Crystal	Case	Functional	Remark	Eel(product complex) − Eel(separated reactants) [kJ mol⁻¹]
aqueous cleavage of the Si-Ge bond of Si(OH)2-Ge on an edge of a ten-atom cage cut from silicon and capped with H, as on a (100) face, with Si elsewhere (a cluster model of SiGe) by F⁻	1 M etchant, 3 more waters treated explicitly, associative channel	ωB97M-V/SMD//B3LYP-D4	this method missed its lab check	-116.8
F⁻-assisted Si–Ge bond oxidation by H2O2 in water for the SiH(OH)2-GeH3 cluster model of SiGe	multi-step oxidation pathway, 3 extra explicit waters, 1 mol L⁻¹ pre-associated etchant	ωB97M-V/SMD//B3LYP-D4	this method missed its lab check	-530.6
aqueous Si-C hydrolysis of low-k OSG (cluster model SiF3-CH3)	associative mechanism, in pure water, 6 extra water molecules treated explicitly	ωB97M-V/SMD//B3LYP-D4	this method missed its lab check	-125.4
Si–O bond scission in Si(OH)3-OSiH3, a molecular model of SiO2, via acidic hydrolysis with H3O⁺ in water	1 M etchant, 4 more waters treated explicitly, associative channel	ωB97M-V/SMD//B3LYP-D4	this method missed its lab check; probably too high, as the hydronium must stay beside the bond	-25.9
W–O bond cleavage in WO2(OH)-OWO2OH (a cluster model of WO3) by HF in aqueous solution	6 extra explicit H2O, [etchant] = 1 M, incoming ligand coordinates to the metal first	ωB97M-V/SMD//B3LYP-D4	this method missed its lab check; includes the metal's uptake of water; the metal may hold too few waters; forms with a further bridge, which can be much lower, were left out	-152.1
aqueous cleavage of the Si-Sb bond of SiH2(OH)-SbH2 (a cluster model of antimony-doped silicon) by water (helped by NH3)	1 M etchant, 3 more waters treated explicitly, associative channel	ωB97M-V/SMD//B3LYP-D4	this method missed its lab check	-103.5